Q: What does PBE0 give for ordered Si0.5Ge0.5 (space group Amm2) (under biaxial strain of +1.2% in the (100) plane)?
A: The calculated direct gap E_g,dir is 1.688 eV.

Q: What does PBE+D3(BJ) give for cadmoselite (CdSe)?
A: The calculated direct gap E_g,dir is 0.603 eV.
In the lab, it shows a band gap of 1.73 eV (wurtzite).

Task: estimate the HSE06@PBE result for Al2GaBN4 (space group P3m1) (at 12 gigapascals).
Answer: calculated direct gap E_g,dir 5.232 eV

Q: What does HSE06@PBE give for Mg3S2Se (space group P-3m1)?
A: The calculated direct gap E_g,dir is 4.133 eV.

Task: estimate the HSE06 result for ordered In0.75Ga0.25P0.5As0.5 (space group Cm) (under biaxial strain of -1.6% in the (010) plane).
Answer: calculated direct gap E_g,dir 0.828 eV

Q: What does HSE06@PBE give for RbNaHI (space group P4mm) (+2% uniaxial strain along [001])?
A: The calculated direct gap E_g,dir is 4.593 eV.

Task: estimate the PBEsol result for SnTi2SrO6 (space group Fm-3m) (in the unit cell of BaTi2SnO6).
Answer: calculated direct gap E_g,dir 1.588 eV

Q: What does HSEsol give for a sheet of ordered In0.5Ga0.5S (in the unit cell of InGaSe2)?
A: The calculated direct gap E_g,dir is 1.950 eV.

Task: estimate the revPBE result for a sheet of Bi2ZnTe4.
Answer: calculated direct gap E_g,dir 1.075 eV

Q: What does r2SCAN give for a sheet of BiTeCl?
A: The calculated direct gap E_g,dir is 2.274 eV.

Task: estimate the PBE result for YHO2 (space group Pnma) (in the unit cell of ScHO2).
Answer: calculated direct gap E_g,dir 5.546 eV

Q: What does HSE06 give for Be3CdS2Se2 (space group P3m1) (at 8 gigapascals)?
A: The calculated direct gap E_g,dir is 1.865 eV.